{"compound": "Ag2HgSnSeS3", "space_group": "Cm", "method": "r2SCAN+rVV10", "mean atomic volume [Å³ per atom]": 25.0}
{"compound": "CdPt2Se3", "space_group": "P-3m1", "method": "r2SCAN meta-GGA", "mean atomic volume [Å³ per atom]": 21.2}